compound & space group & method & result \\
\hline
rhombohedral CaEuTe$_{2}$ & R$\bar{3}$m & r2SCAN+rVV10 & nearest neighbours (Ca–Te) 3.18 Å; nearest neighbours (Eu–Te) 3.25 Å \\
Zr8Cu3Ag & P4/mmm & r2SCAN & mean Bader basin volume (Zr) 18.7 Å³; mean Bader basin volume (Cu) 19.8 Å³; mean Bader basin volume (Ag) 24.0 Å³ \\
monoclinic C$_{14}$H$_{10}$F$_{2}$N$_{2}$O$_{2}$ & P2$_{1}$/c & r2SCAN+rVV10 & mean Bader basin volume (C) 9.9 Å³; mean Bader basin volume (H) 5.5 Å³; mean Bader basin volume (O) 16.9 Å³; mean Bader basin volume (N) 11.7 Å³; mean Bader basin volume (F) 15.6 Å³ \\
orthorhombic Cs$_{2}$PdAs$_{2}$ & Cmcm & r2SCAN+rVV10 & mean Bader basin volume (Cs) 38.2 Å³; mean Bader basin volume (Pd) 22.4 Å³; mean Bader basin volume (As) 33.5 Å³ \\
trigonal K$_{2}$PdAs$_{2}$Se$_{6}$ & P$\bar{3}$ & r2SCAN+rVV10 & hole mass (in the ab plane) 1.3 m_e; hole mass (along c) 2.4 m_e \\
ZnTeF6 & R-3 & r2SCAN & gap slope with pressure 131 meV/GPa; theoretical gap slope with log volume -2.01 eV; theoretical least direct gap slope with log volume -0.84 eV; hydrostatic bulk modulus 15.3 GPa \\
tetragonal TaNi$_{6}$Zn & P4/mmm & r2SCAN & reflectance (450 nm) 60 %; reflectance (550 nm) 66 %; reflectance (633 nm) 70 %; reflectance (650 nm) 69 % \\
tetragonal Y$_{5}$MgRh$_{4}$ & P4/mmm & r2SCAN & colour CIELAB (L*) 71; colour CIELAB (a*) 7; colour CIELAB (b*) 4; colour CIELAB (C*) 8 \\
monoclinic CuScSnS$_{3}$ & P2$_{1}$/m & r2SCAN shifted to the HSE06 gap & refractive index at 589 nm (nearly perpendicular to the bc plane) 3.27; refractive index at 589 nm (along b) 3.49; refractive index at 589 nm (at 7° from c) 3.80 \\
monoclinic V$_{3}$(P$_{2}$S$_{6}$)$_{2}$ & C2 & r2SCAN+rVV10 & magnetic moment 0.06 μB per atom \\
monoclinic Na$_{2}$Sc$_{2}$VO$_{6}$ & C2/m & r2SCAN+U shifted to the HSE06 gap & onset of direct absorption at 1 per μm 3.17 eV; theoretical onset above band gap 0.10 eV; onset of direct absorption at 10 per μm 4.76 eV; direct absorption at 589 nm 0.00 per μm; efficiency of an ideal solar cell 0.5 μm thick by direct absorption 1.6 % \\
monoclinic C$_{16}$H$_{12}$FeN$_{6}$S$_{4}$ & P2$_{1}$/c & r2SCAN+rVV10 & elastic constant (C46) -1.0 GPa \\